| compound | symmetry | functional | vib. free energy (50 K) [meV/atom] | vib. free energy (100 K) [meV/atom] | vib. free energy (200 K) [meV/atom] | vib. free energy (298 K) [meV/atom] | vib. free energy (600 K) [meV/atom] | vib. free energy (1000 K) [meV/atom] |
|---|---|---|---|---|---|---|---|---|
| rhombohedral Al2C3N6 | R-3c | r2SCAN | 123 | 123 | 118 | 109 | 51 | -73 |
| enargite-type Cu3PSe4 | - | r2SCAN | 30 | 25 | 4 | -28 | -169 | -415 |
| monoclinic Ag3O8PdSc3 | C2/m | r2SCAN | 60 | 58 | 46 | 27 | -69 | -252 |
| monoclinic Mn2P2S7 | C2 | r2SCAN | 47 | 44 | 28 | 4 | -111 | -321 |
| soda niter (NNaO3) | - | r2SCAN | 94 | 92 | 80 | 61 | -29 | -198 |
| ZnNiPt2O6 | Cmmm | r2SCAN+U | 75 | 74 | 66 | 51 | -27 | -185 |
| monoclinic FePS | P21/c | r2SCAN | 63 | 62 | 56 | 43 | -35 | -196 |
| tetragonal CuO7Si2Sr2 | P-421m | r2SCAN | 75 | 73 | 62 | 44 | -46 | -219 |
| Ba2CaWN4 | Fddd | r2SCAN | 54 | 51 | 35 | 10 | -104 | -311 |
| monoclinic Cl6Cs5Tl | C2/m | r2SCAN+rVV10 | 12 | 2 | -35 | -84 | -279 | -597 |
| HI | C2/c | r2SCAN+rVV10 | 85 | 77 | 50 | 15 | -128 | -368 |
| orthorhombic H9KNaRe | Pnma | r2SCAN | 168 | 167 | 159 | 147 | 88 | -30 |
| Sc2GeSe | R-3m | r2SCAN | 33 | 30 | 14 | -14 | -140 | -366 |
| rhombohedral B6Ba7FeO18 | R-3 | r2SCAN+U | 79 | 76 | 64 | 44 | -51 | -228 |
| monoclinic S6TiZr | Pm | r2SCAN+rVV10 | 45 | 43 | 30 | 8 | -100 | -302 |
| trigonal N2SrZn2 | P-3m1 | r2SCAN | 49 | 47 | 34 | 13 | -93 | -291 |
| monoclinic AgAlCdTe3 | Cm | r2SCAN+rVV10 | 22 | 14 | -15 | -55 | -222 | -502 |
| ClCu3ErO8Se2 francisite | - | r2SCAN | 61 | 59 | 46 | 25 | -75 | -263 |
| orthorhombic H10Mg3Rb4 | Cmce | r2SCAN | 102 | 99 | 88 | 71 | -10 | -167 |
| VO(AsO4) | P21/c | r2SCAN+rVV10 | 81 | 80 | 72 | 58 | -19 | -174 |
| LaMg3As3 | R-3 | r2SCAN+rVV10 | 33 | 29 | 12 | -17 | -146 | -378 |
| tetragonal CrInMgO4 | P4122 | r2SCAN+U | 70 | 70 | 63 | 50 | -27 | -183 |
| trigonal O15Sr5Ta4 | P-3c1 | r2SCAN | 60 | 58 | 46 | 27 | -71 | -256 |
| orthorhombic CaO6SrTi2 | Pmc21 | r2SCAN | 62 | 61 | 52 | 35 | -54 | -228 |
| trigonal BaO8SiV2 | P-3 | r2SCAN | 80 | 78 | 69 | 53 | -28 | -190 |
| trigonal CuS2Sc | P3m1 | r2SCAN | 39 | 36 | 21 | -5 | -123 | -340 |
| cubic Cl6Cs2Ge | Fm-3m | r2SCAN+rVV10 | 27 | 21 | -3 | -37 | -187 | -445 |
| monoclinic HRbS | P21/m | r2SCAN+rVV10 | 79 | 74 | 51 | 19 | -117 | -351 |
| Ca6ZrSe8 | Fm-3m | r2SCAN+rVV10 | 28 | 24 | 4 | -27 | -165 | -408 |
| tetragonal Mg2O4V | I41/amd | r2SCAN+U | 75 | 74 | 69 | 57 | -15 | -164 |
| Sr3P6O6N8 | P-3 | r2SCAN | 99 | 98 | 91 | 78 | 8 | -134 |
| orthorhombic CsO4PPb | Pnma | r2SCAN | 67 | 63 | 45 | 19 | -94 | -299 |